Task: estimate the r2SCAN result for Sc4NiGa [#15].
Answer: resistivity times mean free path along worst axis 35.0 ×10⁻¹⁶ Ω m² and spin polarisation of current 16 %